Within r2SCAN+rVV10, GePtSr [P2<sub>1</sub>3, No. 198] is found to have a K<sub>0</sub> of 81 GPa.
Within r2SCAN meta-GGA, Ag2CuCoO4 [P2/m] is found to have a K<sub>0</sub> of 170 GPa.
SbSc<sub>5</sub>Se<sub>4</sub> [Immm, No. 71] was studied in r2SCAN+rVV10, where its K<sub>0</sub> equals 86 GPa.
Within r2SCAN+rVV10, AgF<sub>6</sub>GeK [P312, No. 149] is found to have a K<sub>0</sub> of 30 GPa.
GeNb<sub>6</sub>Pt [Pm-3, No. 200] was studied in r2SCAN+rVV10, where its K<sub>0</sub> equals 203 GPa.
F<sub>3</sub>LiSn [R3m, No. 160] was studied in r2SCAN+rVV10, where its K<sub>0</sub> equals 33 GPa.
Within r2SCAN meta-GGA, Fe7Pt [Im-3m] is found to have a K<sub>0</sub> of 194 GPa.
BHf<sub>2</sub>N [Cmcm, No. 63] was studied in r2SCAN meta-GGA, where its K<sub>0</sub> equals 231 GPa.
Within r2SCAN meta-GGA, BCaO<sub>4</sub>Sc [Pnma, No. 62] is found to have a K<sub>0</sub> of 122 GPa.
Within r2SCAN+rVV10, Sc<sub>3</sub>Si<sub>2</sub> [P4/mbm, No. 127] is found to have a K<sub>0</sub> of 97 GPa.
Within r2SCAN+U, NiV2O6 [C2/m] is found to have a K<sub>0</sub> of 65 GPa.
Within r2SCAN+rVV10, GeY<sub>2</sub> [Pnma, No. 62] is found to have a K<sub>0</sub> of 69 GPa.
Na<sub>3</sub>NiO<sub>3</sub> [P-1, No. 2] was studied in r2SCAN meta-GGA, where its K<sub>0</sub> equals 56 GPa.
Within r2SCAN meta-GGA, FInO [Fddd, No. 70] is found to have a K<sub>0</sub> of 159 GPa.
TiOS [P213] was studied in r2SCAN meta-GGA, where its K<sub>0</sub> equals 153 GPa.
Within r2SCAN meta-GGA, O<sub>9</sub>P<sub>2</sub>Th<sub>2</sub> [Cmce, No. 64] is found to have a K<sub>0</sub> of 132 GPa.